When substitutional Cu on Si sites at the Σ11 (113)[11̄0] symmetric tilt grain boundary of fluorite-type CoSi₂ (substituting for Si 1.5 Å from the boundary plane, one solute atom per 0.94 nm²) is calculated with r2SCAN (remark: not checked against measurements), the segregation energy from substitutional solution in the CoSi₂ bulk (negative when the solute is bound) is -1.16 eV.